Simulation summary

## gaseous WO2(OH)2, name: dihydroxodioxotungsten
B2GP-PLYP-D3(BJ)//ωB97X-D3(BJ) results
remark: not checked against measurements; spin-contaminated
vertical ionization potential: 11.58 eV

## gaseous NEt3, name: triethylamine
r2SCAN-D4//ωB97X-D3(BJ) results
remark: this method's mean absolute error is over its lab check's limit
vertical ionization potential: 7.70 eV